First-principles data

Task: estimate the HSE06 result for BaAl₂GaSi (I4mm) (remark: doubtful: the cell and its end members may not have kept one structure).
Answer: mixing enthalpy with respect to I4mm BaGa₃Si and I4mm BaAl₃Si -22.91 meV atom⁻¹